At the PET-OMAD-S (machine-learned potential) level, Al1 As1 B1 Sb1 (R3m, #160) shows a bulk modulus K of 80 GPa.
At the PET-MAD-S 1.6 (machine-learned potential) level, Al1 Li1 S2 (P3m1, #156) shows a bulk modulus K of 43 GPa.
According to PET-OMAD-S (machine-learned potential), MgZnW2O8 (P2) has a bulk modulus K of 147 GPa.
According to MACE-MPA-0 (machine-learned potential), FeCoPtPd (Pmmm) has a bulk modulus K of 197 GPa.
According to PET-OMAD-S (machine-learned potential), Cd1 Se2 Zn1 (P3m1, #156) has a bulk modulus K of 55 GPa.
At the r2SCAN+rVV10 level, In1 N4 Sc3 (Pmmm, #47) shows a bulk modulus K of 210 GPa.
According to PBEsol, Co1 Ge1 (Pm-3m, #221) has a bulk modulus K of 177 GPa.
At the PET-OMat-S (machine-learned potential) level, Cr1 Si2 V1 (P2_1, #4) shows a bulk modulus K of 175 GPa.
According to PBE, rock-salt SrO has a bulk modulus K of 85 GPa. In the lab, it shows a bulk modulus of 91.2 GPa (adiabatic).
At the MACE-MPA-0 (machine-learned potential) level, Al2 Co1 Ni2 Ti1 (Amm2, #38) shows a bulk modulus K of 158 GPa.
According to Stillinger-Weber (force field), wurtzite CdTe (P63mc) has a bulk modulus K of 43 GPa. Experiment gives CdTe (cubic, F-43m) a bulk modulus of 42.4 GPa (298 K).
At the PET-OMAD-S (machine-learned potential) level, B2 NiTi (Pm-3m) shows a bulk modulus K of 161 GPa. Experiment gives NiTi (Pm-3m) a bulk modulus of 140 GPa (B2).
According to PET-OMat-S (machine-learned potential), Cu3CoNi2P3 (Amm2) has a bulk modulus K of 166 GPa.
At the PBEsol level, Hf1 O4 Zr1 (P-4m2, #115) shows a bulk modulus K of 199 GPa.
At the PET-MAD-S 1.6 (machine-learned potential) level, Cd4 Se3 Te1 (Pmm2, #25) shows a bulk modulus K of 44 GPa.
At the SevenNet-0 (machine-learned potential) level, IrAl5Cu (P-6m2) shows a bulk modulus K of 119 GPa.